Relaxed structures from a DFT study of the reaction Cu(P(CH3)3)(Cp)* → Cu(Cp)* + P(CH3)3* on Al-terminated θ-CuAl2(001) precovered with 2.7 CH3CH(CH2)CH3 per nm²

They can include metastable forms and reference structures, such as a clean host or a free molecule. Learned potentials proposed many of the starting structures, and made any amorphous part.

A slab (Al80C20Cu30H45), relaxed in rev-vdW-DF2 with the first 60 atoms held:
175
Lattice="13.5152 0 0 0 13.5152 0 0 0 25" pbc="T T F"
Al 2.275 0.068 6
Al 5.474 0.428 6
Al 13.447 2.275 6
Al 3.131 2.635 6
Al 7.681 2.771 6
Al 10.88 3.131 6
Al 5.338 4.978 6
Al 8.537 5.338 6
Al 13.087 5.474 6
Al 2.771 5.834 6
Al 10.744 7.681 6
Al 0.428 8.041 6
Al 4.978 8.177 6
Al 8.177 8.537 6
Al 2.635 10.384 6
Al 5.834 10.744 6
Al 10.384 10.88 6
Al 0.068 11.24 6
Al 8.041 13.087 6
Al 11.24 13.447 6
Cu 0 0 7.218
Cu 9.461 1.352 7.218
Cu 5.406 2.703 7.218
Cu 1.352 4.055 7.218
Cu 10.812 5.406 7.218
Cu 6.758 6.758 7.218
Cu 2.703 8.109 7.218
Cu 12.164 9.461 7.218
Cu 8.109 10.812 7.218
Cu 4.055 12.164 7.218
Al 3.987 0.924 8.435
Al 7.186 1.284 8.435
Al 11.736 1.419 8.435
Al 1.419 1.779 8.435
Al 9.393 3.627 8.435
Al 12.591 3.987 8.435
Al 3.627 4.122 8.435
Al 6.826 4.482 8.435
Al 1.284 6.33 8.435
Al 4.482 6.69 8.435
Al 9.033 6.826 8.435
Al 12.232 7.186 8.435
Al 6.69 9.033 8.435
Al 9.889 9.393 8.435
Al 0.924 9.529 8.435
Al 4.122 9.889 8.435
Al 12.096 11.736 8.435
Al 1.779 12.096 8.435
Al 6.33 12.232 8.435
Al 9.529 12.591 8.435
Cu 0 0 9.653
Cu 9.461 1.352 9.653
Cu 5.406 2.703 9.653
Cu 1.352 4.055 9.653
Cu 10.812 5.406 9.653
Cu 6.758 6.758 9.653
Cu 2.703 8.109 9.653
Cu 12.164 9.461 9.653
Cu 8.109 10.812 9.653
Cu 4.055 12.164 9.653
Al 5.49 0.412 10.802
Al 13.419 2.305 10.766
Al 3.101 2.579 10.791
Al 7.699 2.799 10.812
Al 10.9 3.161 10.803
Al 5.32 5.016 10.785
Al 8.539 5.342 10.831
Al 2.783 5.861 10.828
Al 0.401 8.011 10.805
Al 2.63 10.4 10.788
Al 5.821 10.664 10.795
Al 10.399 10.922 10.772
Al 0.102 11.246 10.767
Al 8.034 13.096 10.81
Al 2.248 0.004 10.898
Al 13.066 5.457 10.865
Al 10.766 7.683 10.874
Al 4.969 8.125 10.862
Al 8.158 8.542 10.867
Al 11.255 13.469 10.852
Cu 9.49 1.356 12.138
Cu 5.408 2.699 12.11
Cu 1.343 4.098 12.134
Cu 2.687 8.117 12.118
Cu 12.197 9.458 12.109
Cu 8.077 10.8 12.115
Cu 4.026 12.152 12.143
Cu 0.014 -0.001 12.15
Cu 10.874 5.442 12.204
Cu 6.711 6.785 12.194
Al 3.715 4.316 12.932
Al 11.841 1.703 12.976
Al 1.435 1.821 13.044
Al 1.071 6.458 13.007
Al 9.057 6.908 13.043
Al 9.907 9.432 13.047
Al 1.018 9.81 12.959
Al 4.304 9.836 12.979
Al 6.339 12.29 13.045
Al 3.932 0.958 13.053
Al 7.197 1.263 13.088
Al 9.373 3.651 13.095
Al 6.853 4.47 13.085
Al 12.089 11.743 13.074
Al 9.581 12.554 13.074
Al 4.509 7.051 13.536
Al 6.957 8.964 13.53
Al 12.744 4.3 13.569
Al 12.023 7.402 13.59
Al 1.87 12.346 13.582
H 13.154 10.057 15.201
H 1.811 3.437 15.349
H 3.343 5.838 15.415
H 4.339 11.345 15.36
C 4.196 6.547 15.479
H 2.649 8.908 15.471
C 7.044 9.365 15.505
H 7.307 10.443 15.523
H 3.799 0.291 15.633
C 12.645 4.234 15.588
H 7.785 6.662 15.561
C 11.841 7.602 15.6
C 1.937 12.698 15.576
H 5.069 5.914 15.732
H 12.349 3.194 15.832
H 5.989 9.326 15.833
H 10.775 9.477 15.819
H 1.207 13.511 15.754
H 11.771 4.857 15.851
H 11.012 6.921 15.873
H 12.754 7.135 16.016
H 0.762 5.571 16.073
H 1.509 11.799 16.061
H 8.973 8.786 16.227
C 12.833 9.874 16.241
H 1.753 7.608 16.292
C 11.623 8.948 16.307
C 4.187 11.816 16.346
C 3.275 13.038 16.25
C 1.435 3.558 16.38
C 2.607 8.301 16.392
C 0.337 4.619 16.455
C 7.922 8.629 16.522
C 7.682 7.119 16.561
C 3.902 7.526 16.624
H 1.04 2.582 16.709
H 4.724 8.258 16.694
H 12.616 10.852 16.7
H 5.179 12.077 16.75
H 0.174 9.433 16.775
H 6.668 6.89 16.923
H 2.296 3.809 17.02
H 3.741 11.056 17.009
H 8.397 6.619 17.234
H 2.393 8.979 17.233
C 3.073 0.132 17.643
H 2.469 1.049 17.597
C 11.262 8.719 17.781
C 13.435 4.842 17.914
H 10.413 8.03 17.889
C 7.721 9.231 17.92
H 7.978 10.302 17.931
H 12.664 5.623 17.993
H 3.005 6.052 17.954
C 3.831 6.782 17.964
H 4.037 0.381 18.115
H 4.762 6.23 18.169
H 6.665 9.137 18.224
H 13.018 3.913 18.336
H 12.122 8.272 18.308
H 11.007 9.663 18.289
H 2.55 12.931 18.298
H 0.777 5.142 18.539
H 8.335 8.725 18.68
H 3.656 7.479 18.8
